DFT-PBEsol predicts that AgAu2TeSe3Br (#8) has an electron effective mass of 0.24 m_e. PET-OMat-S (machine-learned potential) gives Li2AlInSeS3 (#1) a transverse speed of sound in a polycrystal of 2.517 km/s and an elastic Debye temperature of 295.9 K. r²SCAN+D3(BJ)-ATM predicts that CdSiS3 (R-3) (remark: without LO-TO splitting) has a highest zone-center phonon of 454 cm-1. PBEsol+DMFT gives K2BaMnBr6 (#164) a largest lasting moment of a d shell in the paramagnet of 4.874 μB and a largest instantaneous moment of a d shell of 4.886 μB. WC gives MgGa4O7 (C2/c) (remark: doubtful: it includes the strain energy of another functional's geometry) a formation energy of -2.11 eV/atom. DFT-PBEsol predicts that Y2PdCd (#123) has a resistivity times mean free path, ρλ (mean over directions) of 14.18 10⁻¹⁶ Ω m², a resistivity times mean free path, ρλ (in the basal plane) of 13.29 10⁻¹⁶ Ω m², a resistivity times mean free path, ρλ (along c) of 16.36 10⁻¹⁶ Ω m², a Poisson's ratio (Hill average) of 0.329, a longitudinal speed of sound in a polycrystal of 4.028 km/s and a transverse speed of sound in a polycrystal of 2.034 km/s. SCAN predicts that Au2ZnSiSe4 (I-4) (remark: doubtful: it includes the strain energy of another functional's geometry) has a formation energy of -0.27 eV/atom. DFT (LDA) predicts that ZnSnO3 (C2/m) (remark: doubtful: it includes the strain energy of another functional's geometry) has a formation energy of -1.87 eV/atom. PET-OMat-S (machine-learned potential) predicts that PdAuAgCu (#119) has a formation energy of -0.08 eV/atom. MS-PBEl gives 1T-silicon ditelluride (#164) ((0001)-plane biaxial strain: +1.2%) a density of states within about 0.2 eV of the Fermi level of 0.442 states/eV per atom and a mean Fermi velocity of 4.699 10⁵ m/s. DFT-PBEsol gives NaK2Cl3 (#139) a formation energy of -1.92 eV/atom. PET-OMAD-S+D3(BJ) (machine-learned potential) predicts that Sc3In3TiSe8 (R-3m) has a lowest optical phonon at the zone centre (negative if imaginary) of 42.26 cm⁻¹. DFT-PBEsol predicts that Na3BiS4 (#121) has a bulk modulus of 22 GPa. HSE06+D3 gives GaSeI (#12) a mean distance from the Ga site to its 4 nearest neighbours of 2.476 Å. DFT-PBEsol gives Mg3Y6CuNi2 (Cmmm) a bulk modulus of 52 GPa. HISS+SOC gives Al5Ge3 (#1) (in the unit cell of Si5Ge3) a calculated band gap of 0.00 eV.